First-principles data

[r²SCAN ΔSCF on r²SCAN+rVV10 geometries] OH-terminated α-cristobalite SiO₂(101) bearing 4.9 single Si–OH groups per square nanometer, O atom (in C3H11HfO6Ti; bonded to C, Ti and Hf) of the adsorbed product of the step Hf-O-H* + Ti(OMe)4 → Hf-O-Ti(OMe)3* + MeOH (earlier: HfCl4 binds at O-H and loses Cl as HCl, then H2O replaces the grafted group's Cl with OH, releasing HCl (three times)), at a coverage of 0.61/nm² (remark: not checked against measurements; the product may have lower forms): core-level O 1s binding-energy shift (relative to O bonded to C and Ti in gaseous Ti(OMe)4) = 1.18 eV, initial-state part of the O 1s shift (relative to O bonded to C and Ti in gaseous Ti(OMe)4) = 1.72 eV, final-state (screening) part of the O 1s shift (relative to O bonded to C and Ti in gaseous Ti(OMe)4) = -0.54 eV
[LAK ΔSCF on r²SCAN geometries] amorphous In-Zn oxide (In:Zn = 1:1), O atom (neighbours Zn at 2.05 Å (which has 4 O), In at 2.11 Å (4 O), Zn at 2.14 Å (5 O), Zn at 2.14 Å (5 O); 2.36 Å from the defect) at an O vacancy holding one H (charge -1; as H on metal; the missing O was bonded to 3 In and 1 Zn; nearest metals In at 1.7 Å, In at 2.3 Å, In at 2.5 Å, In at 2.5 Å and Zn at 3.5 Å) (remark: not checked against measurements; a learned potential made the glass; it may ionize in a larger cell; metals trap two of the electrons, and in HSE06 such forms are almost never as stable as charge +1; without the cell's charged background, about 0.2 eV higher per unit of positive charge): O 1s core-level binding energy shift relative to the O average in the defect-free film = -1.50 eV
[r²SCAN ΔSCF on r²SCAN+rVV10 geometries] clean TiN(100), O atom (bonded to C, and to Ti of the surface; accepting an H bond from O) of intact adsorbed hexafluoroacetylacetone (enol), at a coverage of 0.86/nm² (remark: not checked against measurements; at best metastable, as a reacted form is lower): core-level O 1s binding-energy shift (relative to O bonded to C in gaseous Hhfac, after adding the adsorbate-free surface's work function) = -4.63 eV, initial-state part of the O 1s shift (relative to O bonded to C in gaseous Hhfac, after adding the adsorbate-free surface's work function) = -2.28 eV, final-state (screening) part of the O 1s shift (relative to O bonded to C in gaseous Hhfac, after adding the adsorbate-free surface's work function) = -2.35 eV
[HSE06 ΔSCF on r²SCAN geometries] amorphous oxide with a metal composition of In:Ga:Zn = 10:1:1, O atom (neighbours In at 2.03 Å (which has 6 O), In at 2.04 Å (6 O), In at 2.05 Å (6 O); 3.25 Å from the defect) at interstitial H (charge -1; as H on metal; nearest metals In at 1.8 Å, In at 2.1 Å, Ga at 2.9 Å, In at 3.6 Å and In at 3.7 Å) (remark: not checked against measurements; a learned potential made the glass; usually not the lowest form at this charge; without the cell's charged background, about 0.2 eV higher per unit of positive charge): O 1s core-level binding energy shift relative to the O average in the defect-free film = -0.86 eV
[LAK ΔSCF on r²SCAN geometries] amorphous InGaZnO4 (cooled at 3 K/ps), O atom (neighbours In at 2.05 Å (which has 5 O), In at 2.06 Å (4 O), In at 2.17 Å (5 O); 3.0 Å from the defect) at an O vacancy (charge +2; the missing O was bonded to 2 In, 1 Ga and 1 Zn; nearest metals In at 2.4 Å, In at 2.5 Å, Zn at 2.5 Å, Ga at 2.9 Å and Ga at 3.4 Å) (remark: not checked against measurements; a learned potential made the glass; without the cell's charged background, about 0.2 eV higher per unit of positive charge): O 1s core-level binding energy shift relative to the O average in the defect-free film = 0.14 eV
[RPBE ΔSCF on r²SCAN+rVV10 geometries] clean RuAl(110), O atom (in C3H9OSi; bonded to Si, and to 2 Al and Ru of the surface) of reacted SiMe3(OMe) (split into C3H9OSi (on Al and Ru) and CH3 (on Al and Ru)), at a coverage of 1.00/nm² (remark: not checked against measurements; other products may be lower): core-level O 1s binding-energy shift (relative to O bonded to C and Si in gaseous SiMe3(OMe), after adding the adsorbate-free surface's work function) = -1.62 eV
[LAK ΔSCF on r²SCAN geometries] amorphous oxide with a metal composition of In:Ga:Zn = 4:2:3, O atom (of a hydroxyl; neighbours Zn at 1.96 Å (which has 3 O), In at 2.08 Å (6 O); H at 0.970 Å; 0.97 Å from the defect) at an O vacancy holding two H (charge +2; as one H on metal and a hydroxyl; the missing O was bonded to 3 In and 1 Zn; nearest metals In at 2.0 Å, Zn at 2.1 Å, In at 2.3 Å, In at 2.7 Å and Ga at 3.1 Å) (remark: a learned potential made the glass; without the cell's charged background, about 0.2 eV higher per unit of positive charge): O 1s core-level binding energy shift relative to the O average in the defect-free film = 1.36 eV
[HSE06 ΔSCF on r²SCAN+rVV10 geometries] β-Si₃N₄(0001) slab terminated by 6.0 NH₂ and 6.0 NH per square nanometer of surface, O atom (in CH2O; bonded to C, and to Si of the surface; accepting an H bond from N) of reacted HCHO (turned into CH4NO (with NH2 from the slab, on Si)), at a coverage of 0.67/nm² (remark: not checked against measurements; other products may be lower): O 1s CLS vs. C-bonded O in gas-phase HCHO = -3.89 eV
[RPBE ΔSCF on r²SCAN+rVV10 geometries] bare Cu(111), O atom (bonded to S, and to 2 Cu of the surface) of intact adsorbed SO2, coverage 1.14 per nm² (remark: not checked against measurements): O 1s binding energy plus the adsorbate-free surface's work function minus the 1s binding energy of O bonded to S in gaseous SO₂ = -4.81 eV
[PBEsol ΔSCF on r²SCAN geometries] monoclinic O₂Zr, substitutional As impurity at the O site, charge -1, on the O site with 3 Zr at 2.05 to 2.16 Å, atom: O with 3 Zr at 2.09 to 2.20 Å and 1 O at 2.67 Å, 2.7 Å from the defect (remark: such values missed their lab check): oxygen 1s core-electron binding energy minus its value at the same site in the defect-free lattice = -0.60 eV, O 1s XPS chemical shift vs. the mean of all oxygen sites in the defect-free crystal = -0.82 eV
[HSE06 ΔSCF on r²SCAN geometries] ordered Hf₀.₅Zr₀.₅O₂ (space group Pc, No. 7), substitutional Mg impurity at the Hf site complexed with a H interstitial defect, polar orthorhombic phase, Hf and Zr in alternate (001) planes, charge -1, atom: O with 2 Zr at 2.08 to 2.21 Å, 1 Hf at 2.16 Å and 1 Mg at 2.16 Å, 2.2 Å from the defect (remark: such values missed their lab check): oxygen 1s core-electron binding energy minus its value at the same site in the defect-free lattice = -0.61 eV, O 1s XPS chemical shift vs. the mean of all oxygen sites in the defect-free crystal = -0.37 eV
[r²SCAN ΔSCF on r²SCAN+rVV10 geometries] adsorbate-free W (110) facet, O atom (bonded to C, and to 2 W of the surface) of intact adsorbed HCOOH, at a coverage of 0.88/nm² (remark: not checked against measurements): O 1s binding energy plus the adsorbate-free surface's work function minus the 1s binding energy of O bonded to C in gaseous HCOOH = -2.37 eV, ΔBE_initial(O 1s) vs. O bonded to C in HCOOH(g), with Φ of the adsorbate-free surface added = 2.00 eV, screening term in ΔEB(O 1s) relative to C-bound O in HCOOH(g), with the adsorbate-free work function φ added to the Fermi-referenced EB = -4.37 eV